| compound | space group | case | theory | remark | result |
|---|---|---|---|---|---|
| substrate-free Hf$_{0.5}$Zr$_{0.5}$O$_2$ film with a thickness of 16 cation layers, cut parallel to the (011) plane of the polar Pca21 crystal | - | polar axis c, Hf and Zr in alternate planes, bare | r2SCAN+rVV10 | this method missed its lab check; it may have no barrier to the lower form; only metastable | interlayer relaxation between cation layers 1 and 2 relative to the bulk (numbered from the positive polar surface) -25.0 %; interlayer relaxation between cation layers 2 and 3 relative to the bulk (numbered from the positive polar surface) 15.4 %; interlayer relaxation between cation layers 3 and 4 relative to the bulk (numbered from the positive polar surface) -4.5 %; interlayer relaxation between cation layers 4 and 5 relative to the bulk (numbered from the positive polar surface) 3.4 %; interlayer relaxation between cation layers 5 and 6 relative to the bulk (numbered from the positive polar surface) -0.7 %; interlayer relaxation between cation layers 6 and 7 relative to the bulk (numbered from the positive polar surface) 0.9 % |
| molybdenum | Im$\bar{3}$m, no. 229 | (100) cleavage through a layer of substitutional La on Mo sites, 2.52 La per nm² or 1 per 4 primitive cells of the plane, neutral cell, cut between atomic planes 1.58 Å apart | RPBE on rescaled r2SCAN geometries | not checked against measurements; may be of another magnetic state | change in rigid work of separation per La atom relative to the pure crystal -3.42 eV; maximum traction under rigid separation (estimated at the r2SCAN peak-traction opening) 28.1 GPa; relative change in peak traction compared with the pure crystal, estimated at the r2SCAN peak opening -24.3 % |
| free-standing (0001)-cut membrane of corundum-structured Al$_2$O$_3$ (R$\bar{3}$c) comprising 7 cationic layers | - | indexed on a 4.8 × 4.8 × 13.0 Å cell, 2×2 cell, bare, doped with 1 In for Al per 78 Å² cell, dopants in the middle layers | r2SCAN+rVV10 | not checked against measurements; the k-mesh can miss a band edge | depth of the valence band maximum below the higher of the two surface vacuum levels 6.65 eV; lower of the two faces' vacuum levels minus the valence band edge energy 6.43 eV; E$_{vac}$ − E$_{CBM}$ at the surface with the higher vacuum level 1.45 eV; depth of the conduction band minimum below the lower of the two surface vacuum levels 1.23 eV; calculated energy gap (counting any surface states) 5.20 eV |
| monoclinic ZrO$_2$($\bar{1}$11) hydroxylated to 4.5 bridged OH groups/nm² | - | surface Zr atom (bonded to 6 O, and to Cl of the adsorbate; 1.7 Å below the adsorbate-free surface's top heavy atom; one of 2 alike) beside intact adsorbed SiCl4, coverage 0.75 per nm² | HSE06 ΔSCF on r2SCAN+rVV10 geometries | its lab check passed, but had no case like this; partly dissociated, with a bond stretched by over 18%; its calibration, in a metal, may not carry over; a bond of the surface opens; less sure for a transition metal in a compound | Zr 3d5/2 core ionization energy (relative to the vacuum level of the surface with no adsorbate, calibrated using one experimental peak) 186.32 eV |
| BN in the cubic F-43m structure with 3.12% of the N atoms replaced by O (2.7×10²¹ cm⁻³) | - | periodic array of neutral dopants, at the undoped r2SCAN lattice, no spin-orbit coupling | r2SCAN | the same calculation in HSE06 missed its lab check; the mass is rough, as the band is strongly mixed | electron Drude effective mass 0.463 m_0; ħω_p 2.81 eV |
| a-Ga-Zn-O (cation ratio Ga:Zn = 2:1) | - | Ga atom (bonded to 4 O; 3.15 Å from the defect) at interstitial H (charge -1; as H on metal; nearest metals Ga at 1.5 Å, Ga at 2.5 Å, Ga at 2.8 Å, Ga at 3.0 Å and Ga at 3.1 Å) | HSE06 on r2SCAN geometries | such values missed their lab check; a learned potential made the glass; usually not the lowest form at this charge | nuclear quadrupole coupling constant C_Q of ⁷¹Ga 17.9 MHz |
| GaAs (F-43m) with a substitutional phosphorus concentration of 1.4×10²¹ cm⁻³ (6.25% of the arsenic sublattice) | - | periodic array of neutral dopants, at the undoped r2SCAN lattice, no spin-orbit coupling | LAK on r2SCAN geometries | not checked against measurements | free carriers per dopant in the host bands 0.00 |
| AlP (F-43m) with a substitutional tin concentration of 1.5×10²¹ cm⁻³ (6.25% of the aluminum sublattice) | - | periodic array of neutral dopants, at the undoped r2SCAN lattice, no spin-orbit coupling | HSE06 on r2SCAN geometries | this method missed its lab check | calculated ΔE$_g$ (undoped host, same electron density, jellium background) -0.074 eV; optical mass m$_{opt}$ with the donors replaced by host atoms and jellium at the same free-electron count 0.433 m_0; unscreened plasma frequency of the undoped host with the same number of electrons in a jellium background 2.20 eV |
| oxygen loss from adsorbed CH$_3$O (CH$_3$O* → CH$_3$* + O*) on the Mo/Si-terminated (110) slab of tetragonal MoSi$_2$ | - | - | RPBE//rev-vdW-DF2 | not checked against measurements | energy of reaction with all species adsorbed separately -0.57 eV |
| 4H-SiC | P63mc | Ag on Si's site, 4H polytype, charge -1, spin 1, on the hexagonal site of Si, about C3v symmetry, nucleus: C with 3 Si at 1.80 to 1.81 Å and 1 Ag at 2.13 Å, 3.53 Å from the atom with the most spin | r2SCAN on HSE06 geometries | - | net spin within the atom's Voronoi cell 0.023 electrons |
| bare ($\bar{1}$11) surface of monoclinic HfO$_2$ | - | band of the symmetric C-H stretch of CH3 bonded to Si (the higher in wavenumber of 2 such; one mode per cell) at the reacting site after the step SiMe2(NMe2)2 → SiMe2(NMe2)* + NMe2*, 1.3 nm² cell | PBEsol | such values missed their lab check in r2SCAN+rVV10; the product may have lower forms | ν̃_harm 2954 1/cm |
| bare (100)-oriented MgO surface | - | ordered monolayer of the alcohol C8H18O (R-OH → RO* + H*, R = octyl, H* on a surface anion), 3.79 molecules per nm², 1 per cell | rev-vdW-DF2 | this kind of calculation missed its lab check; protons moved, so the layer isn't quite the equation's product | adlayer thickness from the outermost atom of the uncoated surface to that of the adsorbates, disregarding hydrogen 8.6 Å |